First-principles data

According to DFT (r2SCAN), Ti5ZnGa3 in P63/mcm has a maximum magnetic moment on an individual atom of 0.51 μB, a magnetic polarization J of 0.00 T, a magnitude of the spin polarisation of the Fermi-level density of states of 0.00 % and a magnetic energy difference ΔE = E_other − EFM (lowest-energy other order) of -5 meV per magnetic atom.

According to Boltzmann equation in r2SCAN, stannite ZnCu2SiTe4 has a ratio of coherence conductivity κc to total lattice thermal conductivity κL at 300 K (BTE with the r2SCAN functional) of 1.00 %, a lattice thermal conductivity anisotropy ratio κ_max/κ_min at 300 K (BTE, r2SCAN) of 1.27, a minimum over directions of the lattice thermal conductivity κl at 300 K from r2SCAN Boltzmann transport of 7.32 W m-1 K-1, a mean ratio of phonon line width to phonon frequency at 300 K (DFT-BTE, r2SCAN) of 1.00 % and an orientationally averaged κ_lat at 300 K from r2SCAN of 8.63 W m-1 K-1.

At the DFT (r2SCAN) level, Pr2C2H in P21/m (spin-orbit: if heavy) shows a r2SCAN square-wire resistivity ρ (w = 8 nm, T = 300 K, any SOC correction included) of 28.7 μΩ-cm.

At the DFT (r2SCAN) level, LaYPd4 in F-43m shows a rigidity modulus of 36 GPa and a Young's modulus E of 100 GPa.